SrIrF$_{6}$ [No. 148] by DFT-r2SCAN -> Curie temperature (Tc) 0.73 K, mean-field critical temperature 0.98 K, asymptotic Curie temperature 0.98 K, spin-wave bandwidth 1.0 meV, magnon stiffness 2.4 meV Å², exchange stiffness constant A$_{ex}$ 0.01 pJ/m
FePtO$_{4}$ [No. 65] by r²SCAN+U -> bare plasma frequency ω$_{pl}$ 2.39 eV, square root of the mean-square Fermi velocity 2.42 ×10⁵ m/s, resistivity–mean free path product (ρλ) 22.3 ×10⁻¹⁶ Ω m², minimum unscreened plasma frequency 1.51 eV, maximum plasma energy ħω_p 2.77 eV, electrical resistivity times electron mean free path (ρ·λ) for transport along the best axis 17.1 ×10⁻¹⁶ Ω m²